Calculated properties

## 0.5 ML O(3-fold hollow)/Mo(110)-(2×1), Mo atom (in C6H6Mo; bonded to 6 C, and to O and 3 Mo of the surface) of reacted Mo(C6H6)2 (split into C6H6Mo (on Mo and O) and C6H6 (with no bond to the surface)), adsorbed at a surface density of 0.89 × 10¹⁴ per cm²
r2SCAN on r2SCAN+rVV10 geometries results
remark: other products may be lower
Bader charge of Mo (ground state): 0.79 e
Bader charge of Mo (with the core hole, counting its charge): 0.39 e
adsorbate's gain of Bader electrons with the core hole (which overstates the charge transfer): 1.22